Relaxed structures from a DFT study of Sr on In's site in InAlP2 (P-4m2)

They can include metastable forms and reference structures, such as a clean host or a free molecule. Learned potentials proposed many of the starting structures, and made any amorphous part.

A periodic cell (Al12In11P24Sr, charge -1), relaxed in r2SCAN with forces of up to 0.13 eV/Å left:
48
Lattice="-4.0164 -8.0328 -5.6938 4.0164 -8.0328 5.6938 -8.0328 4.0164 5.6938" pbc="T T T"
Sr -4.025 -8.021 -5.679
Al -1.992 -10.092 -2.774
Al -6.023 -5.976 -2.795
Al -1.979 -5.96 -2.767
P -1.981 -8.024 -1.561
P -1.984 -12.117 -1.533
P -6.029 -8.024 -1.547
P -6.033 -3.974 -1.506
P -1.972 -3.952 -1.506
In 0.002 -12.097 0.013
In -8.029 -8.023 0.002
In -3.993 -8.007 -0.035
In 0 -8.032 0.007
In -8.048 -3.993 0.006
In -4.001 -3.998 0.005
P -0.031 -10.061 1.491
P -3.99 -10.02 1.484
P -4.032 -6.017 1.545
P -0.045 -6.008 1.498
P -8.053 -6.017 1.56
P -8.045 -1.991 1.57
P -4.005 -1.996 1.564
P 0.026 -13.859 1.778
P 0.011 -2.189 1.773
Al -5.984 -10.047 2.777
Al -2.013 -10.046 2.823
Al -6.04 -6.03 2.842
Al -2.023 -6.026 2.838
Al 1.952 -6.03 2.778
Al -6.022 -1.999 2.847
Al -2.016 -2.049 2.908
P -5.833 -12.058 3.94
P 1.828 -8.048 3.916
P -6.038 -8.056 4.116
P -2.037 -8.042 4.117
P -6.03 -4.018 4.133
P -6.015 0.016 4.133
P -2.047 -4.055 4.184
In 0.007 -8.059 5.629
In -4.031 -8.044 5.671
In -4.044 -4.039 5.72
In 0.006 -4.037 5.681
In -8.009 0.049 5.719
P -4.019 -6.055 7.239
P 0.057 -6.067 7.197
P -4.027 -2.003 7.23
Al -6.07 -6.044 8.473
Al -1.95 -6.039 8.472

A periodic cell (Al12In11P24Sr, charge +1), relaxed in r2SCAN with forces of up to 0.18 eV/Å left:
48
Lattice="-4.0164 -8.0328 -5.6938 4.0164 -8.0328 5.6938 -8.0328 4.0164 5.6938" pbc="T T T"
Sr -3.963 -8.021 -5.029
Al -6.131 -5.947 -2.809
P -2.042 -8.037 -1.654
P -5.999 -8.04 -1.641
P -1.988 -12.116 -1.533
P -6.065 -3.954 -1.525
P -2.01 -3.934 -1.511
In -4.018 -8.044 -0.049
In -8.117 -3.998 -0.04
In -4.038 -4.009 -0.004
P -4.019 -10.042 1.5
P -0.001 -9.973 1.541
P 0.013 -6.085 1.534
P -8.029 -6.038 1.496
P -4.006 -6.037 1.494
P -8.058 -1.986 1.524
P -4.027 -2 1.517
P -0.028 -13.504 1.836
P -0.005 -2.545 1.817
Al -6.022 -10.076 2.813
Al -2.031 -10.026 2.804
Al -6.014 -6.029 2.781
Al -2.014 -6.049 2.806
Al -6.036 -2.017 2.791
Al -9.963 -6.125 2.874
Al -2.094 -2.102 2.886
Al -9.991 -1.9 2.897
P -6.08 -12.048 4.102
P -5.98 -8.03 4.074
P -2 -8.038 4.111
P -6.021 -4.025 4.072
P -5.988 -0.01 4.069
P 2.094 -8.015 4.162
P -2.038 -4.093 4.169
In 0.04 -8.033 5.614
In -7.974 -7.927 5.585
In -8.032 -4.016 5.598
In -7.979 -0.095 5.578
In -4.003 -0.018 5.642
In -4 -8.016 5.666
In -4.062 -4.037 5.691
In 0.002 -4.033 5.688
P -4.034 -6.036 7.223
P -0.022 -6.039 7.213
P -4.004 -2.006 7.192
Al -6.012 -5.951 8.541
Al -2.025 -5.992 8.513
Al -5.986 -2.063 8.518

A periodic cell (Al12In11P24Sr, charge +1, atomic moments summing to 1.1 μB), relaxed in r2SCAN with forces of up to 0.13 eV/Å left:
48
Lattice="-4.0164 -8.0328 -5.6938 4.0164 -8.0328 5.6938 -8.0328 4.0164 5.6938" pbc="T T T"
Al -6.051 -5.971 -2.754
P -5.988 -8.032 -1.56
P -1.973 -12.107 -1.534
P -1.978 -8.044 -1.548
P -6.071 -3.973 -1.49
P -1.979 -3.963 -1.501
In -3.994 -12.058 -0.006
In -8.003 -8.022 -0.014
In -3.985 -8.036 -0.004
In -8.134 -4.004 0.005
In -4.023 -4.009 0.003
P -3.994 -10.052 1.522
P -0.013 -10.069 1.512
P -8.008 -6.026 1.543
P -3.994 -6.021 1.528
P -0.007 -6.017 1.502
P -8.012 -1.996 1.557
P -3.972 -2.004 1.55
P 0.05 -13.741 1.834
P 0.053 -2.25 1.774
Al -5.992 -10.08 2.822
Al -2.014 -10.065 2.832
Al -5.998 -6.026 2.819
Al -2.001 -6.015 2.827
Al -5.996 -2.01 2.833
Al -9.946 -6.062 2.905
Al -2.008 -2.054 2.919
Al -9.934 -1.975 2.94
P 1.621 -8.037 3.772
P -6.072 -12.054 4.1
P -5.994 -8.048 4.094
P -2.041 -8.038 4.095
P -5.997 -4.024 4.115
P -5.976 0.006 4.106
P -2.008 -4.06 4.175
In -7.978 -8.059 5.629
In -7.964 0.035 5.65
In -4.023 -8.044 5.68
In -0.093 -8.039 5.69
In -7.993 -4.026 5.667
In -4.025 -4.034 5.697
Sr 3.618 -7.982 5.819
P -3.987 -6.043 7.223
P 0.05 -6.032 7.23
P -3.98 -2.006 7.202
Al -6.014 -6.109 8.435
Al -6.004 -1.942 8.417
Al -1.972 -6.003 8.526

A periodic cell (Al12In11P24Sr, charge +3), relaxed in r2SCAN with forces of up to 0.17 eV/Å left:
48
Lattice="-4.0164 -8.0328 -5.6938 4.0164 -8.0328 5.6938 -8.0328 4.0164 5.6938" pbc="T T T"
Al -2.1 -9.929 -2.909
Al -6.106 -6.018 -2.81
P -2.035 -11.811 -1.607
P -5.792 -4.005 -1.602
P -6.076 -8.006 -1.517
P -2.014 -8.018 -1.518
P -1.945 -4.106 -1.436
Sr -11.295 -4.256 -0.327
In -0.095 -12.008 -0.072
In -4.014 -11.836 -0.092
In -7.761 -4.161 -0.108
In 0.023 -8.016 0.049
In -4.039 -7.854 -0.03
In -3.965 -3.957 0.114
In 0.06 -4.075 0.225
P -0.712 -14.2 0.996
P -8.057 -2.097 1.403
P -3.906 -9.868 1.474
P -8.1 -6.045 1.507
P -0.007 -10.057 1.561
P -4.031 -5.968 1.621
P -0.126 -2.028 1.638
P -4.068 -1.949 1.65
P 0.037 -6.107 1.715
Al -5.925 -10.052 2.622
Al -6.088 -6.107 2.838
Al -1.981 -10.016 2.868
Al -2.018 -5.997 2.91
Al -6.106 -2.151 2.85
Al -2.054 -2.002 2.943
Al 2.012 -5.848 3.044
Al -9.709 -2.06 3.036
P -5.268 -12.363 3.368
P -6.078 -8.165 4.098
P -6.084 -4.125 4.144
P -1.969 -8.011 4.18
P -2.072 -4.006 4.203
P -6.093 -0.201 4.216
P 2.125 -7.175 5.047
In -4.059 -8.092 5.582
In -4.094 -4 5.694
In -4.041 -0.074 5.739
In -0.08 -7.998 5.828
P -4.108 -6.088 7.18
P -4.062 -2.081 7.332
P -0.179 -5.543 7.541
Al -6.057 -6.531 8.297
Al -2.207 -6.426 8.472

A periodic cell (Al12In11P24Sr, atomic moments summing to 0.5 μB), relaxed in r2SCAN with forces of up to 0.17 eV/Å left:
48
Lattice="-4.0164 -8.0328 -5.6938 4.0164 -8.0328 5.6938 -8.0328 4.0164 5.6938" pbc="T T T"
Sr -4.003 -7.98 -5.295
Al -6.104 -5.957 -2.784
P -6.016 -8.035 -1.597
P -2.01 -8.04 -1.606
P -1.983 -12.119 -1.536
P -6.063 -3.959 -1.508
P -1.989 -3.946 -1.508
In -4.008 -8.031 -0.042
In -8.103 -3.997 -0.025
In -4.022 -4.005 0
P -4.009 -10.036 1.495
P -0.008 -10.02 1.518
P -0.008 -6.053 1.511
P -8.04 -6.03 1.522
P -4.015 -6.03 1.514
P -8.051 -1.99 1.542
P -4.011 -1.996 1.531
P 0.004 -2.384 1.801
P -0.002 -13.595 1.867
Al -6.01 -10.07 2.792
Al -2.02 -10.038 2.809
Al -6.023 -6.029 2.804
Al -2.012 -6.035 2.814
Al -6.024 -2.011 2.809
Al -9.99 -6.103 2.892
Al -2.058 -2.081 2.897
Al -9.98 -1.932 2.927
P -6.006 -12.057 4.037
P -6 -8.046 4.085
P -2.01 -8.039 4.103
P 2.003 -8.036 4.054
P -6.031 -4.023 4.096
P -6.007 -0.001 4.093
P -2.046 -4.077 4.177
In -7.994 -7.987 5.623
In 0.032 -8.044 5.609
In -7.989 -0.034 5.646
In -4.005 -8.032 5.66
In -8.032 -4.019 5.652
In -4.056 -4.043 5.699
In 0.004 -4.033 5.679
In -4.014 -0.008 5.663
P -4.026 -6.051 7.221
P 0.011 -6.052 7.204
P -4.016 -2.007 7.202
Al -6.031 -6 8.508
Al -1.996 -6.016 8.491
Al -6.029 -2.045 8.493

A periodic cell (Al12In11P24Sr, charge +2, atomic moments summing to 0.5 μB), relaxed in r2SCAN with forces of up to 0.17 eV/Å left:
48
Lattice="-4.0164 -8.0328 -5.6938 4.0164 -8.0328 5.6938 -8.0328 4.0164 5.6938" pbc="T T T"
Al -2.086 -5.988 -2.812
Al -1.999 -10.074 -2.736
Al -5.995 -5.9 -2.681
P -2.001 -8.005 -1.563
P -1.998 -12.114 -1.516
P -6.056 -7.949 -1.491
P -2.012 -3.984 -1.523
P -5.875 -3.873 -1.48
Sr -11.39 -4.171 -0.138
In -0.002 -12.108 0.037
In -4.019 -11.92 -0.032
In -0.013 -8.035 -0.007
In -3.988 -7.879 -0.04
In -0.054 -4.065 0.031
In -7.843 -4.05 0.006
In -3.93 -3.93 0.109
P -0.015 -10.043 1.53
P -3.929 -9.887 1.45
P -8.095 -6.049 1.545
P -8.143 -2.036 1.515
P -0.082 -14.046 1.647
P -0.024 -6.052 1.592
P -4.039 -5.961 1.592
P -4.065 -1.898 1.65
P -0.06 -2.232 1.813
Al -5.941 -10.033 2.634
Al -1.991 -9.972 2.822
Al 1.951 -10.034 2.841
Al -6.073 -6.084 2.845
Al -6.145 -2.084 2.843
Al 1.998 -6.062 2.852
Al -2.03 -5.968 2.866
Al -2.088 -1.939 2.978
P -5.325 -12.29 3.467
P -6.07 -8.146 4.093
P -2.036 -7.975 4.145
P 2.106 -8.042 4.133
P -6.064 -4.08 4.121
P -2.048 -3.992 4.187
P -6.085 -0.127 4.197
In 0.047 -8.284 5.472
In -4.076 -8.096 5.635
In -4.073 -4.038 5.685
In -4.041 -0.031 5.718
P -4.144 -6.092 7.164
P -4.033 -2.054 7.238
P -0.15 -5.498 7.695
Al -2.229 -6.349 8.443

A periodic cell (Al12In11P24Sr, charge +2, atomic moments summing to 0.5 μB), relaxed in r2SCAN with forces of up to 0.18 eV/Å left:
48
Lattice="-4.0164 -8.0328 -5.6938 4.0164 -8.0328 5.6938 -8.0328 4.0164 5.6938" pbc="T T T"
Al -6.038 -6.13 -2.857
Al -2.109 -6.048 -2.805
Al -2.088 -10.082 -2.734
P -2.057 -12.111 -1.513
P -6.176 -8.109 -1.508
P -2.087 -8.074 -1.466
P -5.914 -4.147 -1.521
P -2.066 -4.039 -1.533
Sr -11.431 -4.346 -0.299
In -4.161 -7.878 -0.079
In -0.086 -4.058 -0.008
In -7.876 -3.923 -0.027
In -0.102 -12.163 0.104
In -0.071 -8.069 0.066
In -3.987 -4.109 0.097
P -8.213 -5.939 1.509
P -8.151 -1.97 1.545
P -0.039 -14.215 1.582
P -0.091 -10.098 1.576
P -0.123 -6.036 1.588
P -4.131 -2.072 1.585
P -4.141 -6.109 1.673
P -0.143 -2.246 1.818
P -4.204 -10.506 1.939
Al 1.934 -10.065 2.842
Al -6.336 -9.701 2.765
Al -6.152 -1.921 2.847
Al -2.096 -6.111 2.911
Al 1.871 -6.082 2.877
Al -6.219 -5.914 2.868
Al -2.004 -10.147 2.968
Al -2.202 -2.11 2.954
P -5.353 -11.761 3.41
P 2.035 -8.092 4.091
P -6.158 -3.918 4.149
P -6.136 0.166 4.095
P -2.045 -8.118 4.178
P -6.173 -7.884 4.194
P -2.127 -4.115 4.208
In 0.065 -8.198 5.616
In -4.086 -8.013 5.665
In -0.061 -4.165 5.657
In -4.155 -4 5.699
In -4.184 0.078 5.676
P 0.062 -6.196 7.141
P -4.093 -6.006 7.217
P -4.237 -1.935 7.177
Al -1.964 -6.019 8.266

A periodic cell (Al12In11P24Sr, atomic moments summing to 0.5 μB), relaxed in r2SCAN with forces of up to 0.12 eV/Å left:
48
Lattice="-4.0164 -8.0328 -5.6938 4.0164 -8.0328 5.6938 -8.0328 4.0164 5.6938" pbc="T T T"
Al -2.001 -10.105 -2.812
Al -6.051 -6.002 -2.753
P -2.006 -12.147 -1.554
P -6.019 -8.059 -1.548
P -1.992 -8.072 -1.547
P -6.089 -4.002 -1.486
P -1.976 -3.993 -1.487
In -4.004 -8.054 -0.012
In -8.139 -4.04 0.017
In -4.032 -4.036 0.001
P -4.009 -10.076 1.51
P -0.038 -10.072 1.507
P -4.033 -6.051 1.54
P -0.054 -5.998 1.476
P -8.05 -6.061 1.557
P -8.031 -2.032 1.569
P -3.994 -2.039 1.565
P 0.025 -2.045 1.663
P 0.042 -13.753 1.857
Al -6.005 -10.118 2.805
Al -2.033 -10.088 2.835
Al -6.04 -6.067 2.831
Al -2.023 -6.04 2.826
Al -6.014 -2.04 2.848
Al -1.976 -2.066 2.88
Al -9.956 -1.996 2.953
P 1.605 -8.112 3.774
P -6.024 -12.1 4.059
P -6.035 -8.097 4.103
P -2.073 -8.062 4.101
P -6.024 -4.06 4.126
P -6.013 -0.026 4.126
P -2.026 -4.071 4.158
In -8.026 -8.053 5.657
In -4.053 -8.086 5.679
In -0.098 -8.097 5.676
Sr 3.651 -7.775 5.686
In -4.034 -4.069 5.692
In -0.002 -4.064 5.682
In -8.024 -4.021 5.686
In -4.013 -0.026 5.688
In -7.995 0.096 5.714
P -4.003 -6.083 7.22
P 0.048 -6.08 7.217
P -4.023 -2.048 7.218
Al -6.037 -6.155 8.439
Al -6.079 -2.013 8.415
Al -1.974 -6.06 8.512

A periodic cell (Al12In11P24Sr, atomic moments summing to 0.5 μB), relaxed in r2SCAN with forces of up to 0.12 eV/Å left:
48
Lattice="-4.0164 -8.0328 -5.6938 4.0164 -8.0328 5.6938 -8.0328 4.0164 5.6938" pbc="T T T"
Al -6 -5.976 -2.788
Al -1.972 -5.969 -2.78
P -1.956 -12.132 -1.49
P -5.996 -8.029 -1.539
P -1.98 -8.027 -1.547
P -6.035 -3.987 -1.491
P -1.987 -3.955 -1.505
In -3.981 -12.078 0.04
In -8.006 -8.035 0.015
In -3.981 -8.041 0.008
In -8.068 -3.982 0.006
In -4.008 -4.016 0.021
Sr -0.086 -0.278 0.243
P -0.008 -10.07 1.524
P -3.989 -10.044 1.541
P -0.007 -6.05 1.538
P -8.013 -6.018 1.558
P -4.003 -6.029 1.554
P -8.025 -1.99 1.587
P -3.986 -1.997 1.56
P 0.037 -13.928 1.728
P 0.036 -2.528 1.981
Al -5.991 -10.059 2.837
Al -1.993 -10.058 2.847
Al -6.003 -2.003 2.85
Al -6.004 -6.031 2.854
Al -2.006 -6.049 2.853
Al -9.91 -6.086 2.984
Al -2.08 -2.07 2.986
P 1.907 -8.026 3.993
P -5.97 -12.05 4.069
P -2.012 -8.054 4.139
P -6.009 -8.045 4.132
P -6.002 -4.017 4.138
P -5.983 0.015 4.135
P -2.016 -4.092 4.221
In 0.018 -8.03 5.648
In -7.994 -0.071 5.648
In -7.978 -8.098 5.722
In -4.009 -8.042 5.695
In -8.003 -4.05 5.701
In -4.04 -4.045 5.747
P -3.997 -2.004 7.24
P -4.005 -6.058 7.261
P 0.055 -6.06 7.253
Al -6.048 -6.016 8.502
Al -1.96 -6.002 8.519
Al -6.021 -2.015 8.503

A periodic cell (Al12In11P24Sr, charge +3), relaxed in r2SCAN with forces of up to 0.15 eV/Å left:
48
Lattice="-4.0164 -8.0328 -5.6938 4.0164 -8.0328 5.6938 -8.0328 4.0164 5.6938" pbc="T T T"
P -4.062 -6.146 -4.062
Al -6.066 -6.151 -2.83
Al -2.082 -6.078 -2.782
Al -2.086 -10.092 -2.736
P -2.066 -12.129 -1.51
P -6.181 -8.118 -1.481
P -2.094 -8.1 -1.454
P -5.91 -4.148 -1.522
P -2.073 -4.042 -1.533
Sr -11.397 -4.354 -0.306
In -4.16 -7.9 -0.054
In -0.057 -8.075 0.04
In -0.086 -4.054 -0.017
In -7.873 -3.915 -0.028
In -0.095 -12.17 0.067
In -3.987 -4.108 0.099
P -8.22 -5.929 1.51
P -8.154 -1.962 1.54
P -0.08 -10.098 1.579
P -0.126 -6.048 1.595
P -4.133 -2.064 1.586
P -4.148 -6.104 1.669
P -0.152 -2.257 1.834
P -4.201 -10.5 1.927
Al 1.943 -10.066 2.838
Al -6.339 -9.698 2.761
Al -6.159 -1.9 2.841
Al -2.111 -6.113 2.901
Al 1.879 -6.094 2.87
Al -6.224 -5.901 2.861
Al -2.004 -10.159 2.954
Al -2.211 -2.097 2.956
P -5.348 -11.754 3.405
P 2.046 -8.096 4.108
P -6.15 -3.901 4.132
P -6.14 0.182 4.097
P -2.045 -8.126 4.172
P -6.162 -7.875 4.181
P -2.12 -4.122 4.206
In 0.061 -8.202 5.6
In -4.089 -8 5.665
In -0.063 -4.167 5.661
In -4.16 -3.985 5.693
In -4.197 0.088 5.688
P 0.058 -6.208 7.142
P -4.089 -5.991 7.21
P -4.238 -1.931 7.174
Al -1.966 -6.013 8.263

A periodic cell (Al12In11P24Sr, atomic moments summing to 0.5 μB), relaxed in r2SCAN with forces of up to 0.13 eV/Å left:
48
Lattice="-4.0164 -8.0328 -5.6938 4.0164 -8.0328 5.6938 -8.0328 4.0164 5.6938" pbc="T T T"
Al -2.095 -10.119 -2.812
Al -6.21 -6.046 -2.751
Al -1.996 -5.992 -2.709
P -2.061 -8.069 -1.556
P -2.071 -12.141 -1.547
P -6.105 -8.082 -1.543
P -6.083 -4.017 -1.505
P -2.031 -3.978 -1.478
In -0.076 -11.987 -0.028
In -4.074 -8.053 -0.03
In -0.057 -8.016 0.001
In -8.102 -4.088 0.013
In -4.061 -4.056 0.037
In -0.017 -3.953 0.046
P -4.05 -10.074 1.481
P -0.071 -10.026 1.544
P -0.085 -6.016 1.53
P -8.128 -2.061 1.55
P -8.126 -6.095 1.563
P -4.098 -6.084 1.559
P -4.087 -2.048 1.564
P -0.067 -2.042 1.65
P -0.092 -13.606 1.972
Al -6.049 -10.122 2.753
Al -2.087 -10.077 2.83
Al 1.956 -10.074 2.817
Al -6.114 -6.106 2.844
Al -2.078 -6.074 2.84
Al 1.914 -6.105 2.811
Al -6.101 -2.08 2.843
Al -2.073 -2.078 2.866
P -5.852 -12.164 3.896
P 1.94 -8.094 4.039
P -6.095 -8.144 4.123
P -2.072 -8.086 4.123
P -6.098 -4.092 4.127
P -2.092 -4.083 4.149
P -6.091 -0.067 4.122
In -0.003 -8.14 5.611
In -4.074 -8.101 5.664
In -4.092 -4.087 5.689
In -0.073 -4.089 5.683
In -4.097 -0.064 5.692
Sr -7.872 -11.691 5.777
P -4.078 -6.108 7.21
P -0.033 -6.14 7.166
P -4.087 -2.072 7.227
Al -2.034 -6.153 8.445

A periodic cell (Al12In11P24Sr, charge +1, atomic moments summing to 1.1 μB), relaxed in r2SCAN:
48
Lattice="-4.0164 -8.0328 -5.6938 4.0164 -8.0328 5.6938 -8.0328 4.0164 5.6938" pbc="T T T"
Al -6.091 -6.04 -2.834
Al -2.101 -6.005 -2.805
Al -2.027 -10.109 -2.711
P -6.068 -4.02 -1.557
P -2.045 -12.145 -1.51
P -6.12 -8.034 -1.529
P -2.072 -8.039 -1.544
P -2.095 -3.998 -1.525
In -0.051 -12.143 0.04
In -0.068 -8.082 0.006
In -4.086 -8.015 -0.022
In -0.097 -4.107 -0.016
In -4.084 -4.026 0.037
In -8.001 -3.986 0.057
P -0.075 -10.091 1.529
P -4.037 -10.044 1.492
P -0.067 -14.068 1.644
P -0.092 -6.074 1.562
P -8.145 -6.023 1.56
P -4.113 -6.038 1.563
P -8.136 -1.978 1.57
P -4.122 -2.005 1.561
P -0.114 -2.417 1.916
Al -6.066 -9.93 2.729
Al -2.062 -10.05 2.836
Al 1.912 -10.05 2.825
Al 1.93 -6.075 2.834
Al -2.106 -6.058 2.85
Al -6.118 -6.014 2.856
Al -6.125 -1.991 2.855
Al -2.206 -2.043 2.958
P -5.638 -12.022 3.758
P -2.068 -8.061 4.134
P 1.95 -8.068 4.061
P -6.105 -8.026 4.138
P -6.11 -4.005 4.135
P -6.107 0.033 4.15
P -2.111 -4.08 4.185
In -0.007 -8.083 5.624
In -4.074 -8.039 5.666
In -0.063 -4.051 5.682
In -4.124 -4.034 5.713
In -4.101 0.005 5.703
Sr -7.742 3.695 5.676
P -0.01 -6.084 7.181
P -4.097 -6.047 7.235
P -4.1 -2.008 7.228
Al -2.029 -6.101 8.403

A periodic cell (Al24In23P48Sr, charge -1), relaxed in r2SCAN:
96
Lattice="0 8.0328 11.3876 8.0328 -12.0491 0 8.0328 12.0491 0" pbc="T T T"
In 8.04 -7.999 0.022
In 4.012 -4.009 0.005
In 8.04 -3.994 0.016
In 12.062 -4.012 0.002
In 8.038 8.002 0.032
Sr 8.026 12.056 0.025
P 8.038 1.986 1.535
P 12.068 2 1.55
P 4.021 6.016 1.541
P 12.053 6.017 1.54
P 8.037 -5.982 1.567
P 4.008 -2.002 1.557
P 8.036 -1.989 1.563
P 12.065 -2.002 1.552
P 4.012 1.997 1.551
P 8.037 5.974 1.551
P 8.044 -9.82 1.733
P 8.035 9.831 1.741
Al 6.017 -2.008 2.849
Al 10.054 -2.008 2.847
Al 6.031 1.999 2.828
Al 10.045 1.997 2.825
Al 6.026 6.011 2.846
Al 10.046 6.009 2.845
Al 6.019 -6.02 2.856
Al 10.053 -6.018 2.856
Al 2.018 2.066 2.892
Al 14.064 2.062 2.885
Al 6.021 9.986 2.901
Al 10.046 9.989 2.902
P 6.024 -4.013 4.149
P 10.051 -4.011 4.147
P 2.006 0.01 4.125
P 6.029 0.005 4.136
P 10.05 0.005 4.132
P 14.074 0.008 4.118
P 6.044 3.995 4.126
P 10.031 3.992 4.125
P 14.023 4.048 4.189
P 2.059 4.053 4.192
P 5.986 7.983 4.188
P 10.082 7.984 4.187
In 8.038 -4.021 5.696
In 3.999 0.02 5.666
In 8.041 -0.004 5.683
In 12.081 0.018 5.661
In 0.008 4.02 5.684
In 4.07 4.015 5.703
In 8.038 4.009 5.693
In 12.009 4.011 5.696
In 3.999 8.008 5.735
In 8.034 8.024 5.686
In 12.07 8.006 5.732
In 8.038 12.05 5.684
P 8.035 -6.036 7.239
P 8.034 -2.002 7.231
P 4.028 2.002 7.246
P 8.038 2.003 7.245
P 12.05 2.001 7.242
P 4.051 5.984 7.246
P 8.036 6.016 7.245
P 12.018 5.982 7.238
P 8.033 10.039 7.234
P 4.045 10.078 7.198
P 12.024 10.073 7.195
P 8.035 14.054 7.24
Al 5.983 -2.003 8.486
Al 10.081 -2.002 8.488
Al 6.03 2 8.548
Al 10.046 2 8.545
Al 2.042 6.013 8.506
Al 10.034 6.021 8.549
Al 14.025 6.008 8.501
Al 6.025 10.037 8.529
Al 10.04 10.037 8.525
Al 6.028 14.061 8.543
Al 10.043 14.062 8.539
Al 6.035 6.019 8.551
P 2.187 8.036 9.646
P 13.878 8.031 9.637
P 6.038 -0.012 9.833
P 10.039 -0.01 9.831
P 2.003 4.017 9.839
P 6.034 4.01 9.85
P 10.043 4.01 9.844
P 14.072 4.017 9.841
P 6.045 8.032 9.831
P 10.026 8.034 9.831
P 6.028 12.044 9.829
P 10.047 12.045 9.824
In 4.019 8.03 11.357
In 8.035 8.027 11.375
In 12.051 8.032 11.356
In 4.015 12.036 11.383
In 8.038 12.025 11.377
In 12.058 12.036 11.381

A periodic cell (Al12In11P24Sr, charge +2, net moment 1 μB), relaxed in HSE06:
48
Lattice="-4.0164 -8.0328 -5.6938 4.0164 -8.0328 5.6938 -8.0328 4.0164 5.6938" pbc="T T T"
P -4.048 -6.217 -4.142
Al -6.021 -6.121 -2.873
Al -2.118 -6.034 -2.823
Al -2.068 -10.082 -2.728
P -2.057 -12.11 -1.503
P -6.172 -8.101 -1.516
P -2.074 -8.062 -1.483
P -5.919 -4.149 -1.508
P -2.077 -4.025 -1.542
Sr -11.475 -4.356 -0.318
In -4.149 -7.835 -0.115
In -0.088 -4.066 -0.043
In -7.887 -3.921 -0.013
In -0.104 -12.177 0.114
In -0.074 -8.065 0.073
In -3.987 -4.101 0.098
P -8.203 -5.938 1.511
P -8.145 -1.965 1.548
P -0.106 -10.105 1.56
P -0.121 -6.017 1.571
P -4.12 -2.062 1.578
P -4.138 -6.107 1.669
P -0.123 -2.273 1.811
P -4.22 -10.538 1.972
Al 1.91 -10.046 2.84
Al -6.341 -9.713 2.787
Al -6.142 -1.927 2.846
Al -2.091 -6.105 2.906
Al 1.87 -6.074 2.873
Al -6.211 -5.917 2.876
Al -2.192 -2.106 2.949
Al -2.008 -10.152 2.973
P -5.363 -11.778 3.448
P 2.028 -8.078 4.088
P -6.12 0.156 4.105
P -2.055 -8.114 4.177
P -6.174 -7.884 4.209
P -2.126 -4.108 4.212
P -6.155 -3.92 4.161
In 0.056 -8.188 5.607
In -4.088 -8.011 5.67
In -0.067 -4.158 5.666
In -4.152 -4.013 5.708
In -4.171 0.078 5.689
P 0.062 -6.195 7.136
P -4.1 -6.012 7.233
P -4.233 -1.947 7.177
Al -1.961 -6.029 8.273

A periodic cell (Al12In11P24Sr, charge +1, net moment 2 μB), relaxed in HSE06 with forces of up to 0.11 eV/Å left:
48
Lattice="-4.0164 -8.0328 -5.6938 4.0164 -8.0328 5.6938 -8.0328 4.0164 5.6938" pbc="T T T"
Al -6.081 -5.992 -2.738
P -5.996 -8.049 -1.554
P -1.997 -12.096 -1.549
P -1.985 -8.053 -1.547
P -6.052 -3.987 -1.484
P -1.971 -3.979 -1.486
In -8.008 -8.026 -0.012
In -3.991 -8.025 -0.009
In -8.108 -4.018 0.009
In -4.011 -4.018 0.018
P -0.015 -10.101 1.509
P -3.98 -10.045 1.507
P -8.017 -6.033 1.547
P -3.995 -6.029 1.54
P -0.013 -6.044 1.51
P -8.006 -2.006 1.552
P -3.975 -2.022 1.567
P 0.036 -2.113 1.676
P 0.045 -13.677 1.868
Al -5.97 -10.083 2.81
Al -2.015 -10.075 2.839
Al -6.005 -6.026 2.825
Al -2.003 -6.023 2.847
Al -5.999 -2.016 2.85
Al -9.996 -6.057 2.867
Al -1.975 -2.065 2.895
Al -9.912 -1.983 2.956
P 1.589 -8.044 3.762
P -6.021 -12.055 4.078
P -5.98 -8.056 4.095
P -2.033 -8.053 4.11
P -6.008 -4.031 4.134
P -5.991 -0.001 4.126
P -2.02 -4.058 4.183
In -7.991 -8.044 5.585
In -0.088 -8.063 5.72
In -4.017 -8.046 5.692
Sr 3.669 -7.855 5.731
In -8.009 -4.043 5.672
In -4.03 -4.036 5.705
In 0.009 -4.027 5.685
In -7.965 0.04 5.7
P -3.986 -6.044 7.232
P 0.046 -6.039 7.22
P -3.974 -2.008 7.211
Al -6.016 -6.134 8.435
Al -6.007 -1.932 8.411
Al -1.965 -6.016 8.533

A periodic cell (Al12In11P24Sr, net moment 1 μB), relaxed in HSE06:
48
Lattice="-4.0164 -8.0328 -5.6938 4.0164 -8.0328 5.6938 -8.0328 4.0164 5.6938" pbc="T T T"
Al -2.005 -10.114 -2.827
Al -6.135 -5.989 -2.75
P -2.013 -12.135 -1.562
P -1.998 -8.06 -1.575
P -6.022 -8.047 -1.565
P -6.042 -3.977 -1.498
P -1.975 -3.962 -1.496
In -4.004 -8.017 -0.037
In -8.082 -4.021 -0.007
In -4.004 -4.012 0.018
Sr 0.006 -15.8 0.198
P -0.015 -10.061 1.521
P -3.998 -10.035 1.478
P -8.048 -6.042 1.535
P -4.024 -6.035 1.533
P -0.031 -6.029 1.496
P -8.034 -2.007 1.543
P -4.002 -2.006 1.547
P 0.006 -2.137 1.683
P 0.01 -13.558 1.938
Al -5.993 -10.085 2.776
Al -2.03 -10.051 2.821
Al -6.036 -6.041 2.821
Al -2.015 -6.041 2.83
Al -6.013 -2.02 2.835
Al -2.004 -2.071 2.874
Al -9.927 -1.964 2.969
P -5.935 -12.076 4.003
P 1.939 -8.069 4.007
P -6.01 -8.073 4.097
P -2.025 -8.052 4.116
P -6.031 -4.037 4.122
P -6.017 -0.008 4.118
P -2.039 -4.064 4.167
In 0.018 -8.076 5.618
In -8.028 -7.986 5.599
In -4.018 -8.044 5.671
In -8.029 -4.025 5.68
In -4.041 -4.046 5.698
In -0.004 -4.039 5.676
In -7.989 0.034 5.71
In -4.021 -0.017 5.678
P -4.017 -6.058 7.22
P 0.021 -6.072 7.183
P -4.022 -2.022 7.215
Al -6.028 -6.039 8.497
Al -1.982 -6.044 8.489
Al -6.062 -2.068 8.473
